Simulation summary

PET-OMat-S+D3(BJ) (machine-learned potential) run on MgCd₄SeTe₄ [R3m] finished: VRH shear modulus G = 11.80 GPa, polycrystalline Young's modulus (Hill) = 32.30 GPa, second-order elastic constant C11 = 61.64 GPa, second-order elastic constant C12 = 33.64 GPa, second-order elastic constant C13 = 28.78 GPa, second-order elastic constant C33 = 65.07 GPa
PET-OMat-S (machine-learned potential) run on Na₂NiS₂ [Ibam] (remark: not the ground state) finished: VRH shear modulus G = 15.56 GPa, polycrystalline Young's modulus (Hill) = 40.83 GPa, Poisson's ratio (Voigt–Reuss–Hill average) = 0.312, aggregate compressional wave velocity VP = 4.490 km s⁻¹, S-wave velocity of the polycrystalline material = 2.348 km s⁻¹, elastic Debye temperature θD = 288.8 K
rev-vdW-DF2 run on InGaCl6 [C2], on the lattice of InAlCl6 finished: VRH shear modulus G = 10.44 GPa, polycrystalline Young's modulus (Hill) = 26.81 GPa, Poisson's ratio (Voigt–Reuss–Hill average) = 0.284
PET-MAD-S 1.6 (machine-learned potential) run on La₈Au₂Ag [C2/m] finished: VRH shear modulus G = 9.89 GPa, polycrystalline Young's modulus (Hill) = 26.77 GPa, Poisson's ratio (Voigt–Reuss–Hill average) = 0.354, aggregate compressional wave velocity VP = 2.365 km s⁻¹, S-wave velocity of the polycrystalline material = 1.124 km s⁻¹, elastic Debye temperature θD = 119.7 K
DFT-LDA run on CuSnSb [F4̄3m] finished: VRH shear modulus G = 15.44 GPa, polycrystalline Young's modulus (Hill) = 43.53 GPa, second-order elastic constant C11 = 139.2 GPa, second-order elastic constant C12 = 50.93 GPa, second-order elastic constant C44 = 6.23 GPa, Poisson's ratio (Voigt–Reuss–Hill average) = 0.410
DFT (r2SCAN) run on perovskite SrNbNO₂ finished: VRH shear modulus G = 121.1 GPa, polycrystalline Young's modulus (Hill) = 298.5 GPa, energy relative to the Ima2 phase = 61.20 meV per atom, Poisson's ratio (Voigt–Reuss–Hill average) = 0.233, aggregate compressional wave velocity VP = 7.759 km s⁻¹
PET-MAD-S 1.6 (machine-learned potential) run on Lu₃C₂ [P3̄m1] finished: VRH shear modulus G = 44.92 GPa, polycrystalline Young's modulus (Hill) = 111.2 GPa, second-order elastic constant C11 = 169.7 GPa, second-order elastic constant C12 = 40.85 GPa, second-order elastic constant C13 = 47.65 GPa, second-order elastic constant C33 = 73.10 GPa
rigid-ion Morse (force field) run on MgAl₂SnO₆ [R3] finished: VRH shear modulus G = 95.04 GPa, polycrystalline Young's modulus (Hill) = 245.7 GPa, second-order elastic constant C11 = 374.8 GPa, second-order elastic constant C12 = 153.9 GPa, second-order elastic constant C13 = 106.9 GPa, second-order elastic constant C33 = 311.3 GPa
optB88-vdW run on antifluorite Li2Se [Fm-3m] finished: VRH shear modulus G = 27.01 GPa, polycrystalline Young's modulus (Hill) = 64.29 GPa, second-order elastic constant C11 = 67.46 GPa, second-order elastic constant C12 = 18.11 GPa, second-order elastic constant C44 = 28.70 GPa
r2SCAN+rVV10 run on CaH₂Se₂ [P3̄m1] finished: VRH shear modulus G = 8.55 GPa, polycrystalline Young's modulus (Hill) = 22.15 GPa, second-order elastic constant C11 = 36.15 GPa, second-order elastic constant C12 = 22.02 GPa, second-order elastic constant C13 = 8.65 GPa
PET-OMat-S (machine-learned potential) run on NbGa [Pnma] finished: VRH shear modulus G = 72.15 GPa, polycrystalline Young's modulus (Hill) = 186.1 GPa, highest zone-center phonon frequency of the computed cell = 280.9 cm-1, Poisson's ratio (Voigt–Reuss–Hill average) = 0.290, aggregate compressional wave velocity VP = 5.524 km s⁻¹, S-wave velocity of the polycrystalline material = 3.006 km s⁻¹
PET-OMAD-S (machine-learned potential) run on TaV₃Cu₂ [C2/m] finished: VRH shear modulus G = 51.34 GPa, polycrystalline Young's modulus (Hill) = 139.9 GPa, highest zone-center phonon frequency of the computed cell = 296.5 cm-1, relative energy vs. Amm2 ordering = -1.954 meV per atom, Poisson's ratio (Voigt–Reuss–Hill average) = 0.362, aggregate compressional wave velocity VP = 4.967 km s⁻¹
DFT (PBEsol) run on Al₂BP₂As [I4̄m2] finished: VRH shear modulus G = 53.35 GPa, polycrystalline Young's modulus (Hill) = 135.3 GPa, second-order elastic constant C11 = 175.3 GPa, second-order elastic constant C12 = 36.44 GPa, second-order elastic constant C13 = 68.38 GPa
PET-MAD-S 1.6 (machine-learned potential) run on Al₅P₃As₂ [C2] finished: VRH shear modulus G = 44.41 GPa, polycrystalline Young's modulus (Hill) = 111.0 GPa, Poisson's ratio (Voigt–Reuss–Hill average) = 0.250, calculated Vickers hardness (empirical relation) = 6.706 GPa, aggregate compressional wave velocity VP = 6.749 km s⁻¹, S-wave velocity of the polycrystalline material = 3.897 km s⁻¹
MACE-MPA-0 (machine-learned potential) run on Ta₆Zr₆PdPt₃ [R3] finished: VRH shear modulus G = 56.40 GPa, polycrystalline Young's modulus (Hill) = 152.8 GPa, second-order elastic constant C11 = 249.7 GPa, second-order elastic constant C12 = 135.1 GPa, second-order elastic constant C13 = 146.0 GPa, second-order elastic constant C33 = 225.1 GPa
PET-OMAD-S+D3(BJ) (machine-learned potential) run on double perovskite barium magnesium tungstate [Fm3̄m] finished: VRH shear modulus G = 86.30 GPa, polycrystalline Young's modulus (Hill) = 214.5 GPa, Poisson's ratio (Voigt–Reuss–Hill average) = 0.243, aggregate compressional wave velocity VP = 5.841 km s⁻¹, S-wave velocity of the polycrystalline material = 3.404 km s⁻¹, elastic Debye temperature θD = 479.3 K